Computed values

As measured, the interface of GaN with HfO2 has a valence band offset of 0.3 eV (in size) and a conduction band offset of 1.7 eV (HfO2's edge is the higher, ALD HfO2, XPS).
Task: estimate the r²SCAN+rVV10 with HSE06 band edges result for hexagonal GaN(10-10) grown on HfO2(001) (Pbca), coincidence cell 2.
Answer: hole barrier from the film into the substrate 2.44 eV and electron barrier from the substrate into the film -0.371 eV

Q: What does r²SCAN+rVV10 with HSE06 band edges give for P63mc CdSe(10-10) on R-3m KErTe2(11-20), fit 2 (remark: 4f levels left out)?
A: The hole barrier from the film into the substrate is -1.15 eV and the electron barrier from the substrate into the film is -1.34 eV.

Task: estimate the r²SCAN+rVV10 with HSE06 band edges result for ZnAl2O4(111) grown on AlGa3N4(010) [wurtzite (11-20)].
Answer: hole barrier from the film into the substrate -0.579 eV and electron barrier from the substrate into the film 1.73 eV

Task: estimate the r²SCAN+rVV10 with HSE06 band edges result for MgTe(11-20) grown on CuInSe2(101).
Answer: hole barrier from the film into the substrate -0.575 eV and electron barrier from the substrate into the film 1.80 eV

Task: estimate the r²SCAN+rVV10 with HSE06 band edges result for Ba2NF(0001) grown on NiCl2(0001).
Answer: hole barrier from the film into the substrate 2.45 eV and electron barrier from the substrate into the film 0.0563 eV

Q: What does r²SCAN+rVV10 with HSE06 band edges give for NdB3O6(10-1) grown on Si(110), coincidence cell 3 (remark: 4f levels left out)?
A: The hole barrier from the film into the substrate is -4.22 eV and the electron barrier from the substrate into the film is 2.12 eV.

Q: What does r²SCAN+rVV10 with HSE06 band edges give for MgCN2(01-12) grown on Ca2SiO4(110), coincidence cell 2?
A: The hole barrier from the film into the substrate is -2.07 eV and the electron barrier from the substrate into the film is -2.97 eV.

Q: What does r²SCAN+rVV10 with HSE06 band edges give for Sn2S3(101) grown on cubic LaAlO3(110)?
A: The hole barrier from the film into the substrate is 2.63 eV and the electron barrier from the substrate into the film is -1.02 eV.

Q: What does r²SCAN+rVV10 with HSE06 band edges give for AgGaS2(101) grown on LiRhO2(10-14)?
A: The hole barrier from the film into the substrate is 0.497 eV and the electron barrier from the substrate into the film is -0.614 eV.

Q: What does r²SCAN+rVV10 with HSE06 band edges give for GaP(111)B grown on PbI2(0001) [4H polytype]?
A: The hole barrier from the film into the substrate is 1.97 eV and the electron barrier from the substrate into the film is 1.99 eV.

Q: What does r²SCAN+rVV10 with HSE06 band edges give for cubic CdS(111)A grown on InSe(0001) (P-6m2)?
A: The hole barrier from the film into the substrate is 0.240 eV and the electron barrier from the substrate into the film is 1.25 eV.

Task: estimate the r²SCAN+rVV10 with HSE06 band edges result for MoSe2(0001) grown on ZrSiO4(100).
Answer: hole barrier from the film into the substrate 3.29 eV and electron barrier from the substrate into the film -1.80 eV